DFT results

## CsCl-type RuAl Σ3 (44-5)/(-2-27)[1-10] asymmetric tilt grain boundary
RPBE results
remark: not checked against measurements
separation energy: 3.91 J/m^2

## MnP-type NiSi(010)–O–MnP-type NiSi(010) junction with 3.5 O atoms per nm², listed from the bottom up, close-packed rows parallel
r²SCAN results
remark: this method missed its lab check; an idealized interface; the parted faces rebuild; a lower structure may exist
work of separation along the weakest cleavage plane: 2.79 J/m^2

## bcc-W(110)/O/fcc-Cu(111) heterostructure with oxygen at an areal density of 7 atoms/nm², listed from the bottom up, matched at 14:18 surface cells, strained by up to 1.3%, each crystal's close-packed rows turned from the last one's by 6°
r²SCAN results
remark: this method missed its lab check; an idealized interface
work of separation along the weakest cleavage plane: 1.96 J/m^2

## Σ55 (756)[11-2] symmetric tilt grain boundary in bcc Mo
r²SCAN results
remark: not checked against measurements
separation energy: 4.43 J/m^2

## Σ3 asymmetric tilt GB in fcc Cu, (22-1) plane of one grain facing (001) of the other, tilt axis [1-10]
RPBE results
remark: not checked against measurements
separation energy: 2.02 J/m^2

## hcp Zr (30-31)[1-210] symmetric tilt grain boundary
r²SCAN results
remark: not checked against measurements; r2SCAN puts another bulk phase lower; a lower structure may exist; the work of separation may be too high; may not be converged; may depend on the cell's size
separation energy: 3.12 J/m^2

## the Σ29 (520)[001] symmetric tilt grain boundary in diamond-cubic Si
r²SCAN results
remark: not checked against measurements
separation energy: 2.72 J/m^2

## fcc Rh(111)/Rh(111) interface with 3.6 × 10¹⁴ H atoms/cm² between the two sides, listed from the bottom up, close-packed rows parallel, the two leads aligned
r²SCAN results
remark: this method missed its lab check; an idealized interface; it has moments that may be an artifact
work of separation along the weakest cleavage plane: 3.99 J/m^2

## hcp Ru (22-45)[1-100] symmetric tilt grain boundary
RPBE results
remark: not checked against measurements
separation energy: 4.13 J/m^2

## Σ3 (55-1)//(117) asymmetric [1-10] tilt boundary of a rock-salt TaC bicrystal
RPBE results
remark: not checked against measurements; a lower structure may exist
separation energy: 3.25 J/m^2

## the C11b WSi2(110) / 7.1 Cl atoms per nm² / C11b WSi2(110) junction, listed from the bottom up, close-packed rows parallel
PBEsol results
remark: the same calculation in r2SCAN missed its lab check; an idealized interface
work of separation along the weakest cleavage plane: 0.49 J/m^2

## C11b MoSi2 (413) twin boundary
RPBE results
remark: not checked against measurements
separation energy: 2.53 J/m^2

## β-Ga2O3 (-311) twin boundary
r²SCAN results
remark: not checked against measurements
separation energy: 2.56 J/m^2

## Σ33 (441)[1-10] CSL symmetric tilt grain boundary in Au (fcc)
RPBE results
remark: not checked against measurements
separation energy: 0.91 J/m^2

## (10-13)[1-210] symmetric tilt grain boundary in AlB2-type TiB2
PBEsol results
remark: not checked against measurements
separation energy: 5.76 J/m^2

## (40-41) twin boundary in MoP of WC structure type
r²SCAN results
remark: not checked against measurements; the cut leaves faces that lie above the crystal's plain ones
separation energy: 3.38 J/m^2

## interlayer of oxygen (2.4 atoms/nm²) sandwiched between two (001) surfaces of C49-type ZrSi2, listed from the bottom up, close-packed rows parallel
PBEsol results
remark: the same calculation in r2SCAN missed its lab check; an idealized interface
work of separation along the weakest cleavage plane: 2.59 J/m^2

## Σ27 (115)[1-10] symmetric tilt grain boundary in fluorite NiSi2
PBEsol results
remark: not checked against measurements
separation energy: 2.77 J/m^2

## Σ9 (110)/(-7-78)[1-10] asymmetric tilt grain boundary in bcc W
r²SCAN results
remark: not checked against measurements
separation energy: 4.53 J/m^2

## Σ29 (730)[001] symmetric tilt grain boundary in bcc Ta
RPBE results
remark: not checked against measurements
separation energy: 3.26 J/m^2

## fcc Al(111)/Al(111) interface with 8 × 10¹⁴ F atoms/cm² between the two sides, listed from the bottom up, close-packed rows parallel, the two leads twinned
r²SCAN results
remark: this method missed its lab check; an idealized interface; the parted faces rebuild
work of separation along the weakest cleavage plane: 0.41 J/m^2

## the (102) twin boundary in monoclinic ZrO2
HSE06 results
remark: not checked against measurements
separation energy: 1.76 J/m^2

## (112) twin boundary in monoclinic HfO2
HSE06 results
remark: not checked against measurements; a lower structure may exist
separation energy: 2.01 J/m^2

## the Σ3 (55-7)/(-1-13)[1-10] asymmetric tilt grain boundary in fcc Ag
r²SCAN results
remark: not checked against measurements; the work of separation may be too high; may not be converged; may depend on the cell's size
separation energy: 1.70 J/m^2